First-principles data

[PET-OMAD-S (machine-learned potential)] Mo5Ge3 in I4/mcm, +0.75% uniaxial strain along [001]: E(ε) − E(0) = 0.769 meV per atom, uniaxial stress (tension positive) = 2.215 GPa
[r²SCAN+rVV10] carbon diselenide (CSe2) in Cmce, orthorhombic, at 2 GPa (remark: doubtful: it includes the strain energy of another functional's geometry): enthalpy difference with respect to the P42/mnm structure = -35.91 meV per atom
[DFT-HSE06] ScNdOS2 in P4/nmm, tetragonal: net spin moment = 0.6 μB/atom
[SCAN+rVV10] Sc5AgAu4 in P4/mmm: calculated electronic band gap = 0.0 eV
[PBEsol+DMFT] Co2Mg4YSr in Amm2, orthorhombic: calculated electronic band gap = 0.0 eV
[HSE06+D3] CH6BF4N3 in R3m, rhombohedral, at 1 GPa: lowest optical-branch frequency at the BZ center (negative for an imaginary mode) = 65.88 cm^-1
[HSEsol] wolframite-type nickel tungstate, spins up-up-down-down: net spin moment = 0.0 μB/atom
[PET-MAD-S 1.6 (machine-learned potential)] Nb5Pb in Cmmm: V/N = 19 Å³ per atom
[WC] CoPb2SbO6 in Fm-3m, cubic: density of states within about 0.2 eV of the Fermi energy = 0.558 states/eV per atom, spin polarization near the Fermi level = -82.01 %, largest local spin magnetic moment μ_spin = 2.781 Bohr magnetons
[DFT-r2SCAN] GaIr4La2Ge3 in P-4m2, tetragonal: mass per unit volume = 11.85 g/cm^3, mean nearest-neighbor separation = 2.642 angstrom, lattice parameter a = 4.263 angstrom, lattice parameter c = 10.29 angstrom, d_avg (Ge site to first-shell neighbours) = 2.507 angstrom
[PET-MAD-S 1.6 (machine-learned potential)] SnGe10C3 in Imm2, orthorhombic: lowest optical-branch frequency at the BZ center (negative for an imaginary mode) = -625.5 cm^-1
[DFT-PBEsol] Ba2KO6I in Fm-3m, cubic: V/N = 16 Å³ per atom
[MACE-MPA-0 (machine-learned potential)] Pb5Au2 in R-3m, rhombohedral: elastic stiffness coefficient c44 = 13.63 GPa, Poisson's ratio (Voigt–Reuss–Hill average) = 0.414, longitudinal wave velocity of the polycrystalline aggregate = 2.160 km/s, transverse wave speed cT in a polycrystalline solid = 0.829 km/s, elastic-constant Debye temperature TD = 89.88 K
[r²SCAN+D3(BJ)] UCa2Sb2O10 in C2/m, monoclinic: V/N = 14 Å³ per atom
[PBEsol+D3] alpha-triphosphorus pentanitride in C2/c, monoclinic: calculated electronic band gap = 3.6 eV; vs observed: P3N5 (amorphous): optical gap = 5.1 eV (film, approximate value)
[HISS] MnLiKO2 in C2/m, monoclinic, spins ferromagnetic: largest local spin magnetic moment μ_spin = 4.215 Bohr magnetons
[DFT-PBEsol] In5Sc3 in Cmmm, orthorhombic: V/N = 22 Å³ per atom
[rev-vdW-DF2] MoHgF6 in Fm-3m, cubic: shortest distance between molybdenum and a neighbouring atom = 1.850 angstrom
[DFT-r2SCAN] CoPt3O4 in Cc, monoclinic: largest local spin magnetic moment μ_spin = 2.570 Bohr magnetons
[PET-MAD-S 1.6 (machine-learned potential)] HfSiC2 in P-4m2: elastic stiffness coefficient c44 = 63.80 GPa, Poisson's ratio (Voigt–Reuss–Hill average) = 0.338, longitudinal wave velocity of the polycrystalline aggregate = 5.827 km/s, transverse wave speed cT in a polycrystalline solid = 2.884 km/s, elastic-constant Debye temperature TD = 411.5 K
[DFT-PBEsol] In2AgSc in Fm-3m, cubic (remark: without LO-TO splitting): highest-frequency Γ mode without LO–TO splitting = 193 cm^-1
[DFT (LDA)] B2 AlIr, +1% uniaxial strain along [110] (remark: doubtful): density of states within about 0.2 eV of the Fermi energy = 0.325 states/eV per atom, mean magnitude of the group velocity on the Fermi surface = 4.030 10⁵ m/s
[SevenNet-0 (machine-learned potential)] Co2PtCu2 in R-3m: V/N = 12 Å³ per atom
[DFT-r2SCAN] AlGaAs2 in C2/m, monoclinic, on the lattice of GaAlP2: G_VRH = 45.04 GPa, E_VRH = 119.3 GPa, Poisson's ratio (Voigt–Reuss–Hill average) = 0.324, longitudinal wave velocity of the polycrystalline aggregate = 5.914 km/s, transverse wave speed cT in a polycrystalline solid = 3.016 km/s
[r²SCAN0] titanite-type CaGe2O5 in C2/c, monoclinic, +2.4% biaxial strain in the (100) plane: calculated electronic band gap = 5.2 eV
[DFT-r2SCAN] YSc5AlN7 in R3m: hole eff. mass (directional harmonic avg.) = 0.405 m0
[evGW0@r²SCAN] Se2I in C2/m, monoclinic: calculated Eg^dir = 1.461 eV
[MACE-MPA-0 (machine-learned potential)] Co4RuNi in P-6m2: lowest optical-branch frequency at the BZ center (negative for an imaginary mode) = 75.19 cm^-1
[SevenNet-l3i5 (machine-learned potential)] Ni3RuY4 in I4/mmm, tetragonal, I4/mmm order with 42% unlike pairs: ΔHf = -0.4 eV/atom
[DFT-r2SCAN] Ir4MnLu2As3 in P-4m2, tetragonal (remark: not the ground state): net spin moment = 0.4 μB/atom
[DFT-PBEsol] CaAuAgO2 in C2/c, monoclinic: hole eff. mass (directional harmonic avg.) = 0.734 m0
[DFT-PBEsol] Al2Ga2InP5 in I-4m2, tetragonal, -4.5% biaxial strain in the (001) plane, other dimensions held: lowest optical-branch frequency at the BZ center (negative for an imaginary mode) = 51.67 cm^-1